DFT results

O vacancy near where SiO₂ meets the (11̄00) face of 4H-SiC, interface 1, depth 5.5 Å into a-SiO₂, 2 silicon neighbors / r2SCAN (remark: one site in one model; one charge is only metastable; the same calculation in HSE06 missed its lab check) / +1/0 CTL referenced to the 4H-SiC VBM -0.13 eV